When rhombohedral Sn₂PSe₂ (R3̄m) (+1.6% uniaxial strain along [11-20]) is calculated with rev-vdW-DF2, the near-Fermi-level density of states (DOS, window half-width ≈ 0.2 eV) is 0.268 states/eV per atom, the elastic strain energy is 1.705 meV atom⁻¹ and the applied uniaxial stress (σ > 0 for tension) is 1.319 GPa. When BaLaFeSbO6 (Cm) is calculated with SevenNet-0 (machine-learned potential), the lowest zone-center optical phonon frequency (negative if imaginary) is -74.69 1/cm.